crystal	space group	system	measured	functional	remark	net magnetic moment μ [μB/atom]
Hf2CrMn	Fm-3m, no. 225	-3% [111] uniaxial strain, lateral dimensions fixed	-	DFT-PBEsol	-	0.61
Na2MnSiSe4	P-4, no. 81	+0.5% biaxial strain parallel to (100)	-	DFT-PBEsol	-	0.00
Mn3Cr5Fe3Si5	R3m, no. 160	+3% biaxial strain parallel to (0001)	-	DFT (r2SCAN)	doubtful	1.43
Fe6In2SnPb3	Imm2, no. 44	-	-	hybrid DFT (HSE06)	not the ground state	1.38
Fe2CoPt2Ni3	Pmmm	at 16 GPa	-	DFT-PBEsol	-	1.26
TiAu2Ga	P4/mmm, no. 123	-	-	DFT-PBEsol	-	0.19
MgVBr6	R-3	-	-	HSEsol	-	0.12
Ta4CrFe3	P4/mmm, no. 123	-	-	MS1	-	0.29
FeGaO4	I4_1md, no. 109	under biaxial strain of +1.6% in the (001) plane, other dimensions fixed	-	DFT (r2SCAN)	-	0.00
FePd2PtNi4	Pmmm, no. 47	-	-	DFT-PBEsol	-	0.80
pyrochlore Y2V2O7	-	at 4.5 GPa	-	DFT-PBEsol	-	0.18
Co3Ni	I4/mmm, no. 139	-	-	PBEsol+SOC	-	1.38
Sr2FeCuO4	C2/m, no. 12	-	-	r2SCAN+rVV10	-	0.00
Ag2Cr3TaS8	R-3m, no. 166	FM configuration	-	PBEsol+SOC	-	0.63
GdNb2Al4	I4/mmm	-	-	DFT (LDA)	-	1.03
CeSn	I4_1/amd, no. 141	-	-	hybrid DFT (HSE06)	doubtful: the run may have ended in a false, metastable or unconverged electronic or spin state	0.57
TiVCr2N4	Pmmm	at 2 GPa	-	DFT-PBEsol	doubtful	0.51
BaMn2PSb	I4mm, no. 107	-	-	DFT-PBEsol	-	0.68
La2NiVO6	R-3, no. 148	-	-	DFT (r2SCAN)	-	0.10
Mn3Ge	Pm-3m, no. 221	+3% uniaxial strain parallel to [001]	unstrained Mn3Ge (D0_22, I4/mmm): saturation moment per atom 0.23 μB (298 K, composition Mn3.4Ge)	DFT (r2SCAN)	-	2.32
CoPtAgCu	Pmm2	on the lattice of CoNiAgCu	-	rMS-RPBEl	-	0.50
Fe3Pt12Al	P4/mmm	+1.5% biaxial strain in the (001) plane	-	hybrid DFT (HSE06)	-	0.42
FeRh4ZnIn2	P4/mmm, no. 123	-	-	HSE12	-	0.59
Mn2CuPdNi2	P4/mmm, no. 123	at 4 GPa	-	MS1	-	1.62